Calculated properties

According to r²SCAN, an O atom (bonded to 3 In; 3.45 Å from the defect) at an O vacancy holding one H (charge -1; as H on metal; the missing O was bonded to 1 In and 2 Zn; nearest metals Zn at 1.9 Å, In at 2.4 Å, Zn at 2.8 Å, Ga at 3.2 Å and Ga at 3.4 Å) in reduced-density amorphous InGaZnO4 (ρ = 5.24 g cm⁻³) (remark: such values missed their lab check; a learned potential made the glass; metals trap two of the electrons, and in HSE06 such forms are almost never as stable as charge +1) has a ¹⁷O QCC (C_Q) of 4.86 MHz and an EFG asymmetry parameter η of 0.41. At the r2SCAN+rVV10 level, the 180° domain wall on (10-10) in wurtzite Ga0.833Y0.167N (the zigzag inversion boundary IDB*, one random arrangement of 216 sites) (remark: not checked against measurements) shows a wall energy of 245 mJ/m² and an average Peierls-type barrier for one-step motion of a flat domain wall of 467 mJ/m². According to PBEsol, the band of the O-H stretch of weakly hydrogen-bonded OH bonded to Si (the lower in wavenumber of 2 such; one mode per cell) at the reacting site after the step O-H* + HfCl4 → O-HfCl3* + HCl on low-cristobalite SiO2(101) (single-silanol coverage: 4.9 nm⁻²) (simulation cell of 1.6 nm²) (remark: not checked against measurements; the product may have lower forms) has an infrared band strength per cell for out-of-plane polarisation of 130 km/mol. At the r²SCAN level, hydrogen interstitial (H_i) in a-In-Ga-Zn-O with In:Ga:Zn = 1:1:2 (q = +1, hydroxyl, r(O–Zn) = 1.96 Å, r(O–In) = 2.13 Å, r(H···O) = 1.78 Å for the next-nearest O) (remark: a learned potential made the glass; this method's wavenumbers just missed their lab check) shows a harmonic vibrational frequency of the O-H stretch of 3427 cm-1, an oxygen–hydrogen bond length of 0.979 Å and a q_Bader(H) of 0.60 e. According to r2SCAN+rVV10, Al:HfO2 in the antipolar Pbca phase, 6.25 cation% Al, with compensating V_O on 1.56% of O sites (epitaxial constraint: polar phase (001), biaxial strain 0%, orientation of lowest energy for this phase, 1 SQS, Hf30Al2O63) has a mean Bader net atomic charge on aluminum of 2.60 e, a mean Bader net atomic charge on hafnium of 2.72 e and a mean Bader net atomic charge on oxygen of -1.38 e. According to ωB97X-D3(BJ), the pre-reaction complex of the gas-phase protolysis GaF3 + HI → GaF2I + HF (spin singlet) has a gallium–fluorine distance for the bond that the reaction cleaves of 1.75 Å, a Ga–F Mayer BO (bond cleaved in the reaction) of 0.98, a hydrogen–iodine distance for the bond that the reaction cleaves of 1.61 Å, a H–I Mayer BO (bond cleaved in the reaction) of 0.96, a d(Ga–I) for the bond formed by the reaction of 2.76 Å and a MBO(Ga–I) for the bond formed during the reaction of 0.38. According to HSE06-D3(BJ)//r2SCAN+rVV10, the reaction MoO2Cl2 → MoO2Cl2(Cl)* (in which the surface's Si-Cl bond parts, with what it took from the surface in brackets) on Si(100)-(2×1), with one Cl on each dimer atom (1.18 nm² cell) (remark: not checked against measurements) has a reaction energy before product desorption, relative to the separated reactants of -0.55 eV. According to ωB97M-V//r2SCAN+rVV10, the reaction O-H* + MoOF4 → O-MoF4(OH)* on amorphous MoO3, OH coverage 4.1 nm⁻² (native MoOx model) (supercell area of 1.46 nm²) (remark: r2SCAN+rVV10 missed its lab check on barriers; from a constrained structure, not a true saddle; one patch of a glass that a learned potential made) has an activation barrier from the adsorbed state of 1.38 eV and an apparent activation energy relative to the separated reactants of 0.47 eV. At the HSE06 level, wurtzite GaN co-doped with Li (4.17% of cation sites) and Si (8.33% of cation sites) (zero pressure, one Ga42Si4Li2N48 SQS, single-domain state) (remark: not checked against measurements) shows a stiffness coefficient C11 of 357 GPa, a stiffness coefficient C12 of 127 GPa, a stiffness coefficient C13 of 94 GPa, a stiffness coefficient C33 of 392 GPa and a stiffness coefficient C44 of 100 GPa. According to PBEsol, cubic Mo (molybdenum) (space group Im-3m) ([221] tensile deformation with full transverse and shear relaxation) (remark: not checked against measurements; in r2SCAN an instability sets in before the peak) has an engineering tensile strain at peak stress of 23.5 %. According to scalar-relativistic PBE0, an isolated system of one neutral xenon atom and one neutral gold atom (ΔE = E_pair − ΣE_atom, lowest electronic state identified) (remark: not checked against measurements) has an interaction energy at a separation of 2.6 Å of 0.202 eV and an interaction energy at a separation of 2.8 Å of 0.034 eV. At the r2SCAN on r2SCAN+rVV10 geometries level, gadolinium substituted on the hafnium site at the 180° domain wall on (100) in ferroelectric Pca2_1 Hf0.5Zr0.5O2 (with the tetragonal pattern reversed and the polar layers in register, cations ordered in planes that alternate along c, charge -1, defect at (0, 0, 0) of the non-polar parent's cell, one defect per 51 Å² of wall) (remark: not checked against measurements; uncorrected for its images' field, which can attract the wall) shows a domain-wall binding energy of the defect (positive = bound) of 0.177 eV and an energy difference between the two domains (absolute value) of 0.005 eV.